Simulation summary

At the BEEF-vdW level, RhSm2Ca5 in #166 (compare: mixture) shows an energy of formation ΔEf at the BEEF-vdW level of -0.172 eV/atom, a σ(ΔEf) over the BEEF-vdW ensemble of 0.060 eV/atom, an ensemble error estimate for the energy with respect to the mixture of competing phases of 23 meV/atom and a fraction of the ensemble in which it is lower in energy than the mixture of competing phases of 2 %.

According to BEEF-vdW, NH4WO3 in #115 (compare: mixture) has an energy of formation ΔEf at the BEEF-vdW level of -1.014 eV/atom, a σ(ΔEf) over the BEEF-vdW ensemble of 0.167 eV/atom, an ensemble error estimate for the energy with respect to the mixture of competing phases of 69 meV/atom and a fraction of the ensemble in which it is lower in energy than the mixture of competing phases of 9 %.

According to BEEF-vdW, BaSiC in #3 (compare: mixture) has an energy of formation ΔEf at the BEEF-vdW level of -0.193 eV/atom, a σ(ΔEf) over the BEEF-vdW ensemble of 0.095 eV/atom, an ensemble error estimate for the energy with respect to the mixture of competing phases of 97 meV/atom and a fraction of the ensemble in which it is lower in energy than the mixture of competing phases of 12 %.

According to BEEF-vdW, ReWB in #127 (compare: mixture) has an energy of formation ΔEf at the BEEF-vdW level of -0.238 eV/atom, a σ(ΔEf) over the BEEF-vdW ensemble of 0.100 eV/atom, an ensemble error estimate for the energy with respect to the mixture of competing phases of 9 meV/atom and a fraction of the ensemble in which it is lower in energy than the mixture of competing phases of 0.00 %.